elpasolite Rb2NaHoF6, K substituting for Rb, 1 in 6 by HSE06 hybrid DFT → net spin magnetization integrated over the cell 12 μ_B, maximum site-projected spin moment 3.931 μ_B